Simulation summary

Within LAK on r2SCAN geometries, an In atom (bonded to 5 O; 3.90 Å from the defect) at interstitial H (charge -1; as H on metal; nearest metals Zn at 1.6 Å, Zn at 1.8 Å, In at 2.7 Å, Zn at 3.2 Å and Zn at 3.6 Å) in amorphous InGaZnO4 (cooled at 270 K/ps) (remark: such values missed their lab check, which had only other elements; a learned potential made the glass; the structure isn't a minimum in HSE06; usually not the lowest form at this charge) is found to have a C_Q(¹¹⁵In) of -229 MHz.